r2SCAN+rVV10 gives the reaction Hf(NMe2)4 → Hf(NMe2)3* + NMe2* (Hf(NMe2)4 = tetrakis(dimethylamido)hafnium) at a full inhibitor layer of iodoethane (bound by EtI → C2H4* + I* + ½ H2; 2.5 per nm²) on clean Ru(0001) surface (slab cell with a surface area of 1.57 nm²) (remark: not checked against measurements; the inhibitors move aside, over an unknown barrier) an energy change of reaction from isolated reactants to adsorbed products of 0.05 eV.
r2SCAN+rVV10 predicts that the reaction O-SiMe2(NMe2)* + MeOH → O-SiMe2(OMe)* + HNMe2 (co-reactant's ligand exchange; following O-H* + SiMe2(NMe2)2 → O-SiMe2(NMe2)* + HNMe2; the grafted Si is bonded to one O of the surface) on hydroxylated α-cristobalite SiO$_2$(101) with 4.9 single silanols per nm² (lateral cell area of 1.63 nm²) (remark: not checked against measurements; the by-product is still bonded) has a reaction energy excluding product desorption (separated reactants to adsorbed products) of 0.27 eV.
optB88-vdW//r2SCAN+rVV10 gives the reaction Ru(EtCp)2 → Ru(EtCp)* + EtCp* (Ru(EtCp)2 = bis(ethylcyclopentadienyl)ruthenium) at a full inhibitor layer of acetic acid (bound by AcOH → C2H3O* + O* + ½ H2; 3.9 per nm²) on clean Mo(110) surface (slab cell with a surface area of 1.54 nm²) (remark: not checked against measurements; a product has no bond to the surface, and might desorb; its electronic state is in doubt) an energy change of reaction from isolated reactants to adsorbed products of 0.06 eV.
RPBE//rev-vdW-DF2 gives the H-transfer step from adsorbed CH$_2$NH$_2$ to the Ir(111) surface, CH$_2$NH$_2$* → CH$_2$NH* + H* (remark: not checked against measurements) a reaction energy at infinite separation of the adsorbed species of 0.27 eV.
rev-vdW-DF2//r2SCAN+rVV10 gives the reaction [C4H11O3Si]* + Mo(CO)6 → [C4H11O3Si]Mo(CO)5* + CO at a full inhibitor layer of butyltrihydroxysilane (bound by Si(nBu)(OH)3 + NH2* → SiC4H11O3* + NH3; 3.4 per nm²), less one molecule per cell, on non-crystalline Si$_3$N$_4$ with 4.3 surface NH$_2$ and 4.3 surface NH per square nanometer (slab cell with a surface area of 1.16 nm²) (remark: not checked against measurements; its edge-sharing tetrahedra may be unusually reactive; one patch of a glass that a learned potential made; the reference layer relaxed to a lower form; the separated products may be too high; the slab has a lower form) an overall reaction energy, separated reactants to separated products of 0.43 eV.